DFT results

1. zirconium aluminum germanide (Zr₄AlGe₇) in I-4m2, #119: r2SCAN meta-GGA density of states at the Fermi energy 0.19 per eV per atom
2. intermetallic Sr₄Pt₃Bi₈ in P-4m2, #115: r2SCAN+rVV10 density of states at the Fermi energy 0.53 per eV per atom
3. Hf₄ZnGeC₂ in P-6m2, #187: r2SCAN meta-GGA density of states at the Fermi energy 0.37 per eV per atom
4. Heusler TmCu₂In: r2SCAN meta-GGA density of states at the Fermi energy 0.32 per eV per atom
5. intermetallic CaYGa₂Al₂ in P-3m1, #164: r2SCAN meta-GGA density of states at the Fermi energy 0.32 per eV per atom
6. intermetallic Ti₃TaRh in C2/m, #12: r2SCAN meta-GGA density of states at the Fermi energy 1.04 per eV per atom
7. intermetallic Ba₂MgZn₄Al₃ in P-4m2, #115: r2SCAN meta-GGA density of states at the Fermi energy 0.45 per eV per atom
8. yttrium scandium hafnium nitride (YScHf₂N₄) in Imma, #74: r2SCAN meta-GGA density of states at the Fermi energy 0.21 per eV per atom
9. intermetallic CuAu₁₂Zn₃ in P4/mmm, #123: r2SCAN meta-GGA density of states at the Fermi energy 0.31 per eV per atom
10. HfPSe in Immm, #71: r2SCAN meta-GGA density of states at the Fermi energy 0.14 per eV per atom
11. intermetallic Sr₆MgAl in I4/mmm, #139: r2SCAN meta-GGA density of states at the Fermi energy 0.74 per eV per atom
12. Sc₂GeTe in R-3m, #166: r2SCAN meta-GGA density of states at the Fermi energy 0.13 per eV per atom